{"formula": "cassiterite (SnO2)", "case": "Os incorporated on the Sn sublattice, spin-polarized, total moment 0 μB at charge state +2 and 1 μB at charge state +1, not the lowest-energy structure but a metastable one at charge state +1", "xc": "HSE06 + one-dimensional multiphonon theory", "remark": "a lower electronic state was found; other routes probably dominate; depends on where the coupling is taken; such values missed their lab check badly, and real capture can be far faster", "direct multiphonon capture cross-section at 300 K (electron capture at charge +2) [cm²]": 3.2e-20, "direct multiphonon capture cross-section at 150 K (electron capture at charge +2) [cm²]": 2.4e-20, "direct multiphonon capture cross-section at 450 K (electron capture at charge +2) [cm²]": 5.7e-20, "direct multiphonon capture coefficient at 300 K (electron capture at charge +2) [cm³/s]": 7.7e-13, "activation energy of the capture cross-section near 300 K (electron capture at charge +2) [eV]": 0.03}